Calculated properties

Ag₃As₂O₈ (P1̄); PBEsol; density of states within about 0.4 eV of the Fermi level 0.325 states/eV per atom
Ca2BiAs (P4/mmm), neutral Bi-on-As antisite, 32-atom cell; LDA; density of states within about 0.4 eV of the Fermi level 0.393 states/eV per atom
PuNiGa (P31m), Ca substituting for Pu, 1 in 9; rVV10 (remark: not the ground state); density of states within about 0.4 eV of the Fermi level 1.812 states/eV per atom; spin polarisation near the Fermi level 67.92 %; net spin moment of the cell 39.42 μB; largest spin moment on one atom 4.939 μB
chromium tungsten nitride CrWN₂ (Cm), niobium atom occupying a tungsten lattice site, 1/8 substitution; PBEsol; density of states within about 0.4 eV of the Fermi level 0.438 states/eV per atom; net spin moment of the cell 0.091 μB; largest spin moment on one atom 2.095 μB
MgSc₄C₂S (P6̄m2), neutral vacant sulfur site, 32 atoms per supercell; OFR2; density of states within about 0.4 eV of the Fermi level 0.583 states/eV per atom
V3S4 (P63/m), B substituting for S (6-fold site), 1 in 16; N12; density of states within about 0.4 eV of the Fermi level 0.625 states/eV per atom
Ba-Ir-Rh-Ga compound BaIr₂RhGa₄ (R3̄m), nickel atom occupying an iridium lattice site, 1/8 substitution; vdW-DF-C09; density of states within about 0.4 eV of the Fermi level 0.428 states/eV per atom
Ni2CuSn (P4/mmm); LDA; density of states within about 0.4 eV of the Fermi level 0.514 states/eV per atom
hafnium zirconium iridium germanide HfZrIr₆Ge₈ (Cm); vdW-DF2; density of states within about 0.4 eV of the Fermi level 0.477 states/eV per atom
Ag-Cu-Sn compound AgCu₅Sn₂ (Pmm2); BEEF-vdW; density of states within about 0.4 eV of the Fermi level 0.267 states/eV per atom
europium stannate pyrochlore; PBEsol; density of states within about 0.4 eV of the Fermi level 0.801 states/eV per atom; spin polarisation near the Fermi level 99.88 %; largest spin moment on one atom 6.068 μB
Ba3Mg4La (P4/mmm), Y substituting for La, 1 in 4; PBEsol; density of states within about 0.4 eV of the Fermi level 0.987 states/eV per atom
Sc₆Si₂Te₃Se (P1̄), neutral tellurium on the scandium site (next to 1 Se, 2 Si and 3 Te), 36 atoms per supercell; r2SCAN+SOC; density of states within about 0.4 eV of the Fermi level 0.352 states/eV per atom
L12 CoNi₃; r2SCAN (remark: doubtful); density of states within about 0.4 eV of the Fermi level 1.284 states/eV per atom
titanium selenide Ti₃Se₄ (P6₃/m); rMS-RPBEl (remark: doubtful: the average over energy may be far from the value at the Fermi level itself, and can even change the other way); density of states within about 0.4 eV of the Fermi level 0.577 states/eV per atom
Ti-Pt-Sn compound TiPt₆Sn (P4/mmm), lead atom occupying a tin lattice site, 1/4 substitution; PBEsol; density of states within about 0.4 eV of the Fermi level 0.451 states/eV per atom